First-principles data

- Cu2HgI3Br (Cm): r²SCAN+rVV10 average QTAIM atomic volume of Cu 16.4 Å^3, average QTAIM atomic volume of Hg 27.5 Å^3, average QTAIM atomic volume of I 40.9 Å^3, average QTAIM atomic volume of Br 34.7 Å^3
- Ta3RhPt2 (P4/mmm): DFT (r2SCAN) average QTAIM atomic volume of Ta 13.6 Å^3, average QTAIM atomic volume of Rh 17.1 Å^3, average QTAIM atomic volume of Pt 19.0 Å^3
- WRu6Al5 (Cmmm): DFT (r2SCAN) average QTAIM atomic volume of W 13.3 Å^3, average QTAIM atomic volume of Ru 20.7 Å^3, average QTAIM atomic volume of Al 5.0 Å^3
- V2Ni3B2 (Cmmm): DFT (r2SCAN) average QTAIM atomic volume of V 8.4 Å^3, average QTAIM atomic volume of Ni 11.5 Å^3, average QTAIM atomic volume of B 8.1 Å^3
- CaCePt2As2 (P-3m1): DFT (r2SCAN) average QTAIM atomic volume of Ca 13.6 Å^3, average QTAIM atomic volume of Ce 19.7 Å^3, average QTAIM atomic volume of Pt 25.4 Å^3, average QTAIM atomic volume of As 22.5 Å^3
- triclinic Ag2Cl13 (P-1): r²SCAN+rVV10 average QTAIM atomic volume of Ag 16.7 Å^3, average QTAIM atomic volume of Cl 27.7 Å^3
- hexagonal Ga3PtPdRhSc3 (P-6): DFT (r2SCAN) average QTAIM atomic volume of Sc 10.7 Å^3, average QTAIM atomic volume of Rh 20.7 Å^3, average QTAIM atomic volume of Pd 23.3 Å^3, average QTAIM atomic volume of Pt 25.4 Å^3, average QTAIM atomic volume of Ga 17.0 Å^3
- tetragonal CoMnTi2 (P4/mmm): DFT (r2SCAN) average QTAIM atomic volume of Ti 9.8 Å^3, average QTAIM atomic volume of Mn 15.9 Å^3, average QTAIM atomic volume of Co 16.6 Å^3
- CsKNpF6 (P-31c): r²SCAN+U average QTAIM atomic volume of Cs 38.3 Å^3, average QTAIM atomic volume of K 20.2 Å^3, average QTAIM atomic volume of Np 17.0 Å^3, average QTAIM atomic volume of F 18.9 Å^3
- tetragonal Al4Pt3PdLa2 (P-4m2): DFT (r2SCAN) average QTAIM atomic volume of La 21.3 Å^3, average QTAIM atomic volume of Pd 23.8 Å^3, average QTAIM atomic volume of Pt 32.6 Å^3, average QTAIM atomic volume of Al 7.8 Å^3
- tetragonal Ti5GeSb2 (I4/mcm): DFT (r2SCAN) average QTAIM atomic volume of Ti 12.5 Å^3, average QTAIM atomic volume of Ge 21.0 Å^3, average QTAIM atomic volume of Sb 28.4 Å^3
- Cs2CaPaSe4 (P2/m): r²SCAN+rVV10 average QTAIM atomic volume of Cs 37.9 Å^3, average QTAIM atomic volume of Ca 14.2 Å^3, average QTAIM atomic volume of Pa 21.9 Å^3, average QTAIM atomic volume of Se 38.8 Å^3
- monoclinic TaGaCaO5 (C2/c): DFT (r2SCAN) average QTAIM atomic volume of Ca 12.7 Å^3, average QTAIM atomic volume of Ga 8.7 Å^3, average QTAIM atomic volume of Ta 8.8 Å^3, average QTAIM atomic volume of O 14.7 Å^3
- trigonal AmCs3Sb2O6 (P-3m1): DFT (r2SCAN) average QTAIM atomic volume of Cs 34.6 Å^3, average QTAIM atomic volume of Am 18.0 Å^3, average QTAIM atomic volume of Sb 28.5 Å^3, average QTAIM atomic volume of O 16.3 Å^3
- trigonal VNaIO6 (P312): DFT (r2SCAN) average QTAIM atomic volume of Na 9.0 Å^3, average QTAIM atomic volume of V 6.9 Å^3, average QTAIM atomic volume of I 8.8 Å^3, average QTAIM atomic volume of O 15.1 Å^3
- tetragonal MnVTiN (I4mm): DFT (r2SCAN) average QTAIM atomic volume of Ti 9.3 Å^3, average QTAIM atomic volume of V 11.7 Å^3, average QTAIM atomic volume of Mn 14.5 Å^3, average QTAIM atomic volume of N 10.9 Å^3
- La3AsTe6 (Cmc21): r²SCAN+rVV10 average QTAIM atomic volume of La 23.9 Å^3, average QTAIM atomic volume of As 25.7 Å^3, average QTAIM atomic volume of Te 43.9 Å^3
- ZrIrPtIn (I-4m2): DFT (r2SCAN) average QTAIM atomic volume of Zr 12.4 Å^3, average QTAIM atomic volume of Ir 21.2 Å^3, average QTAIM atomic volume of Pt 20.6 Å^3, average QTAIM atomic volume of In 15.2 Å^3
- rhombohedral Ag3Cs3Sb2 (R-3m): r²SCAN+rVV10 average QTAIM atomic volume of Cs 38.8 Å^3, average QTAIM atomic volume of Ag 28.7 Å^3, average QTAIM atomic volume of Sb 43.6 Å^3
- monoclinic NpLiNaS3 (P2_1/m): DFT (r2SCAN) average QTAIM atomic volume of Na 9.2 Å^3, average QTAIM atomic volume of Li 4.1 Å^3, average QTAIM atomic volume of Np 19.2 Å^3, average QTAIM atomic volume of S 32.9 Å^3
- orthorhombic Al6IrRh5 (Cmmm): DFT (r2SCAN) average QTAIM atomic volume of Rh 21.1 Å^3, average QTAIM atomic volume of Ir 24.6 Å^3, average QTAIM atomic volume of Al 4.8 Å^3
- Cd4TeSe3 (P-43m): r²SCAN+rVV10 average QTAIM atomic volume of Cd 22.8 Å^3, average QTAIM atomic volume of Te 42.7 Å^3, average QTAIM atomic volume of Se 35.1 Å^3
- Ca2BiIrO8 (Cmmm): DFT (r2SCAN) average QTAIM atomic volume of Ca 11.6 Å^3, average QTAIM atomic volume of Bi 14.3 Å^3, average QTAIM atomic volume of Ir 10.3 Å^3, average QTAIM atomic volume of O 14.9 Å^3
- Si (P2221): DFT (r2SCAN) average QTAIM atomic volume of Si 20.7 Å^3
- Au3Zn2Al2 (C2/m): DFT (r2SCAN) average QTAIM atomic volume of Au 26.0 Å^3, average QTAIM atomic volume of Zn 12.8 Å^3, average QTAIM atomic volume of Al 7.5 Å^3
- monoclinic Ti2Zr2N3 (C2/m): DFT (r2SCAN) average QTAIM atomic volume of Zr 13.5 Å^3, average QTAIM atomic volume of Ti 11.5 Å^3, average QTAIM atomic volume of N 12.0 Å^3
- orthorhombic RhVAs (Pnma): DFT (r2SCAN) average QTAIM atomic volume of V 10.9 Å^3, average QTAIM atomic volume of Rh 16.6 Å^3, average QTAIM atomic volume of As 16.5 Å^3
- monoclinic Cr2As3 (C2/m): DFT (r2SCAN) average QTAIM atomic volume of Cr 10.9 Å^3, average QTAIM atomic volume of As 21.5 Å^3
- La8RuIn2 (C2/m): DFT (r2SCAN) average QTAIM atomic volume of La 29.4 Å^3, average QTAIM atomic volume of Ru 32.0 Å^3, average QTAIM atomic volume of In 40.8 Å^3
- monoclinic C4H10N4O6 (P2_1/c): r²SCAN+rVV10 average QTAIM atomic volume of C 4.0 Å^3, average QTAIM atomic volume of H 2.5 Å^3, average QTAIM atomic volume of O 15.5 Å^3, average QTAIM atomic volume of N 16.4 Å^3
- hexagonal InK3Si2O7 (P6_3/mmc): DFT (r2SCAN) average QTAIM atomic volume of K 18.7 Å^3, average QTAIM atomic volume of In 11.2 Å^3, average QTAIM atomic volume of Si 2.8 Å^3, average QTAIM atomic volume of O 16.1 Å^3
- orthorhombic PbHgCs2 (Cmcm): DFT (r2SCAN) average QTAIM atomic volume of Cs 46.3 Å^3, average QTAIM atomic volume of Hg 43.6 Å^3, average QTAIM atomic volume of Pb 56.1 Å^3